First-principles data

| Crystal | System | Theory | Remark | C_Q(¹⁷O) [MHz] |
|---|---|---|---|---|
| amorphous InGaZnO4 of low density (5.24 g/cm³) | O atom (bonded to 2 Ga and 1 Zn; 2.72 Å from the defect) at interstitial H (charge +1; as a hydroxyl; nearest metals In at 2.6 Å, In at 2.7 Å, Ga at 3.0 Å, Ga at 3.1 Å and Zn at 3.1 Å) | LAK on r2SCAN geometries | such values missed their lab check; a learned potential made the glass | 4.32 |